First-principles data

| Crystal | Symmetry | Method | Remark | Result |
|---|---|---|---|---|
| SrCaNi4Si2 | P-6m2 | DFT-r2SCAN | metallic, and in good metals electrons carry most of the heat | ratio of bulk modulus to shear modulus 2.18; speed of sound (longitudinal) 5.34 km s⁻¹; speed of sound (transverse waves) 2.85 km s⁻¹; average speed of sound 3.18 km s⁻¹; Debye temperature (Θ_D) 365 K; κ_min 0.91 W/mK |
| TiMg2SiN4 | Pmn2_1, orthorhombic | DFT-r2SCAN | - | ΔH_f -1.4 eV atom⁻¹ |